Compound; Functional; Remark; Result
the reaction Ru(Cp)* + H* → Ru* + CpH* on Ru(10-11); harmonic transition-state theory on rev-vdW-DF2; "this method missed its lab check on barriers; the path may rise further; only an estimate, as no saddle converged"; "log10 of the forward reaction rate per site in s⁻¹ at unit coverages and 200 °C -12.1; log10 of the forward reaction rate per site in s⁻¹ at unit coverages and 300 °C -8.0; log10 of the forward reaction rate per site in s⁻¹ at unit coverages and 400 °C -5.1; lg(k_rev/s⁻¹) at 300 °C, site-normalised, unit coverages -2.6"
the reaction CH3CHCH2* → CH2CHCH2* + H* on Mo(321); harmonic transition-state theory on RPBE//rev-vdW-DF2; -; "log10 of the forward rate constant in s⁻¹ at 200 °C 10.2; log10 of the forward rate constant in s⁻¹ at 300 °C 10.7; log10 of the forward rate constant in s⁻¹ at 400 °C 11.1; lg(k_rev/s⁻¹) at 300 °C, site-normalised, unit coverages 2.7; log10 of the reaction probability per gas-surface collision at 300 °C -0.1"